DFT results

1. dipalladium silicide (space group P-62m, No. 189), Fe2P prototype, fully relaxed shear in the (01-10)[0001] slip system: r2SCAN separation of the neighboring palladium atoms pulled apart most when sheared to 0% strain 2.821 angstrom, separation of the neighboring palladium atoms pulled apart most when sheared to 1.4% strain 2.839 angstrom, separation of the neighboring palladium atoms pulled apart most when sheared to 3.5% strain 2.870 angstrom, separation of the neighboring palladium atoms pulled apart most when sheared to 7% strain 2.926 angstrom